DFT results

crystal; space group; system; functional; remark; result
tetragonal SrTiO3; I4/mcm; Hg on Ti's site, net spin 0 μB at charge +2 and 1 μB at charge +1; DD-r2SCAN; "one charge is never the lowest (negative U); depends on the cell's size; may include a distortion of the host itself; such values missed their lab check"; "relaxation energy (charge +2, from the geometry of charge +1) 1.08 eV; Huang Rhys factor (charge +2, from the geometry of charge +1) 20; effective phonon energy (charge +2, along the +2/+1 configuration coordinate) 47 meV; relaxation energy (charge +1, from the geometry of charge +2) 1.26 eV; Huang Rhys factor (charge +1, from the geometry of charge +2) 22; effective phonon energy (charge +1, along the +2/+1 configuration coordinate) 51 meV"
amorphous Ga-Zn-O with Ga:Zn = 5:1; -; O atom (bonded to 3 Ga at 1.86 to 1.99 Å), defect-free quenched configuration #6; r2SCAN with semicore states; "such values missed their lab check; a learned potential made the glass"; quadrupole coupling C_Q of ¹⁷O 6.19 MHz
AlAs; -; Cr_{Al}, net magnetization 2 μB (q = +1), 3 μB (q = 0); DD-r2SCAN; "may be a broken-symmetry spin state; such values missed their lab check"; "emission width at 0 K (electron capture at charge +1) 0.15 eV; emission width at 0 K (hole capture at charge 0) 0.14 eV"
oxygen vacancy with added hydrogen near the interface between SiO2 and (001) silicon; -; 1.1 angstroms inside the SiO2 (amorphous) from interface 1; TASK; "one site in one model; one charge is only metastable; the same calculation in HSE06 missed its lab check"; "transition level above valence band of Si (+1/0) 1.44 eV; transition level above valence band of Si (+1/-1) 1.41 eV; transition level above valence band of Si (0/-1) 1.39 eV"